Simulation summary

1. adsorbed HCO on chd-precovered (1.3 nm⁻²) Ru(0001), 1.59 nm² cell, chd: 1,3-cyclohexadiene: r2SCAN+rVV10//rev-vdW-DF2 (remark: the same calculation in rev-vdW-DF2 missed its lab check on clean surfaces; an adsorbed state may be short-lived; the search may have missed a lower arrangement of the layer; the clean surface's cell may differ in width) change in adsorption energy from the clean surface (positive if weaker) -0.01 eV